{"compound": "atomic I adsorbed on Co/Si-terminated CoSi(100) precovered with 1.3 iPr-amd per nm²", "system": "1.56 nm² cell, iPr-amd: N,N'-diisopropylacetamidinate", "method": "optB88-vdW//rev-vdW-DF2", "remark": "the same calculation in rev-vdW-DF2 missed its lab check on clean surfaces; the clean surface's cell may differ in width", "change in adsorbate binding energy from the clean surface (positive = weakened, negative = strengthened) [eV]": -0.08}
{"compound": "SiH2Cl2 adsorbed on the CO-precovered Si-terminated NiSi2(111) surface (7.8 CO/nm²)", "system": "supercell area of 1.15 nm²", "method": "r²SCAN+rVV10//rev-vdW-DF2", "remark": "the same calculation in rev-vdW-DF2 missed its lab check on clean surfaces; the surface itself rearranges; the layer rearranges into a lower form than its reference; an adsorbed state may be short-lived; the layer has a lower arrangement that the search missed; the layer is metastable", "adsorbate binding energy (negative = attractive) [eV]": -0.46, "change in adsorbate binding energy from the clean surface (positive = weakened, negative = strengthened) [eV]": -0.10}
{"compound": "hydroxylated m-HfO2(-111) with 2.3 terminal OH, 2.3 bridging OH and 2.3 H2O per nm²", "system": "surface O atom (bonded to H and Hf, and to Ga of the adsorbate; level with the adsorbate-free surface's top heavy atom) beside the adsorbed product of the step O-H* + GaMe3 → O-GaMe2* + CH4, adsorbed at a surface density of 0.76 × 10¹⁴ per cm²", "method": "HSE06 ΔSCF on r²SCAN+rVV10 geometries", "remark": "its lab check passed, but had no case like this; the product may have lower forms", "O 1s binding energy (referenced to the vacuum level of the adsorbate-free surface, calibrated to one measured line) [eV]": 536.40, "O 1s binding energy shift relative to the substrate peak [eV]": 1.68}
{"compound": "alpha-quartz SiO2", "space_group": "P3_221", "system": "C dopant on a Si site paired with interstitial H, spin magnetic moments of 1 and 0 μB in charge states 0 and -1, respectively, metastable in charge state -1", "method": "DD-r²SCAN", "remark": "it has rearranged away from the named sites; one charge is never the lowest (negative U)", "configuration coordinate displacement ΔQ for the 0/-1 transition [amu^½ Å]": 2.66, "peak atomic displacement for the 0/-1 charge-state pair [angstrom]": 0.47}
{"compound": "Ru2Al3", "space_group": "I4/mmm", "system": "He trapped at a vacancy of Al, lowest of the inequivalent Al sites, He with 9 Al and 5 Ru neighbours, vacancy formation included, He referenced to He gas, removed Al to the pure element", "method": "PBEsol on rescaled r²SCAN geometries", "remark": "not checked against measurements", "solution energy without ZPE correction [eV]": 4.71, "E_sol incl. r2SCAN ZPE [eV]": 4.80}
{"compound": "amorphous Hf0.5Zr0.5O2/amorphous SiO2 heterostructure", "system": "Hf atom (bonded to 5 O at 1.96 to 2.32 Å and 1 Zr at 3.63 Å; 2.1 Å from the defect's centre; 0.9 Å into the amorphous Hf0.5Zr0.5O2 from the interface) at an O vacancy (charge 0; 2.7 Å into the amorphous Hf0.5Zr0.5O2 from the interface) in a stack", "method": "r²SCAN ΔSCF on HSE06 geometries", "remark": "atoms' shifts narrowly missed their lab check; one small model of the interface; the frozen core made Hf's shifts 21% too large in test molecules", "Hf 4f binding energy shift relative to the average inside the defect-free amorphous Hf0.5Zr0.5O2 [eV]": -0.88}
{"compound": "product complex of the gas-phase ligand exchange Hf(N(CH3)2)4 + AlCl3 → Hf(N(CH3)2)3Cl + Al(N(CH3)2)Cl2", "system": "S = 0", "method": "r²SCAN-D4//ωB97X-D3(BJ)", "remark": "not checked against measurements", "enthalpy relative to the separated reactants at 298 K [kJ mol⁻¹]": -258.6}
{"compound": "wurtzite AlN", "system": "Be dopant on an Al site paired with a Ti dopant on an Al site, charge +1, spin 1/2, about Cs symmetry, nucleus: Al with 4 N at 1.87 to 1.89 Å, 1.89 Å from the atom with the most spin", "method": "DD-PBE0 on HSE06 geometries", "quadrupole coupling constant CQ(²⁷Al) [MHz]": 4.44, "Voronoi atomic spin population ρ [electrons]": -0.001}